Compound; Space group; Method; Hole effective mass (harmonic mean over directions) [m₀]
orthorhombic In2Ga4AlN7; Imm2; BEEF-vdW; 0.432
BaBiSe3; C2/m; TASK; 0.280